Simulation summary

compound, space group, system, theory, DOS within ~0.2 eV of E_F [states/eV per atom]
LaCu2Ga2, "P4/nmm, tetragonal", on the lattice of LaRh2Ga2, r²SCAN, 0.592